Calculated properties

hybrid DFT (HSE06) predicts that a neutral C vacancy defect (Vac_C) (next to 2 Hf and 4 Ti) in Ti4HfC5 [No. 12] (30-atom host supercell) has a DOS within ~0.4 eV of EF of 0.138 states/eV per atom.
MS-PBEl gives a neutral Ta-on-W antisite (14-fold site) in HfTa5W6 [C2/m] (24-atom cell) a DOS within ~0.4 eV of EF of 0.900 states/eV per atom.
DFT (r2SCAN) predicts that a neutral Sc vacancy (14-fold site) in Sc3P [Pnma] (32-atom cell) has a DOS within ~0.4 eV of EF of 0.988 states/eV per atom.
DFT-PBEsol predicts that a neutral Mg vacancy defect (Vac_Mg) in Au9Mg2 [No. 2] (33-atom host supercell) has a DOS within ~0.4 eV of EF of 0.269 states/eV per atom.